Formula	Case	Functional	Remark	Lower bound on the uptake rate on Cu(111) relative to that on Ta2O5 at 150 °C, as log10	Lower bound on the uptake rate on Cu(111) relative to that on Ta2O5 at 250 °C, as log10	Upper limit of log10 of the uptake rate on Cu(111) over that on Ta2O5 at 150 °C	Upper limit of log10 of the uptake rate on Cu(111) over that on Ta2O5 at 250 °C
bare copper(111) versus amorphous Ta2O5, OH coverage 4.7 nm⁻²	initial uptake of HfCl4 after the inhibitor trimethoxy(propyl)silane (100 Pa; a layer with a one-molecule gap in each cell wherever it stays), precursor gas at 10 Pa	transition-state theory on rev-vdW-DF2//r2SCAN+rVV10 (no better than guessing on published processes)	this method missed its lab check on sticking probabilities; first steps on ideal surfaces, not a film's selectivity; one patch of a glass that a learned potential made; the limits are for a further step that takes 1 s or no time; the slab has a lower form; this approach missed its lab check on selectivity; uptake on Ta2O5 may be too high	-8.8	-10.2	0.0	0.0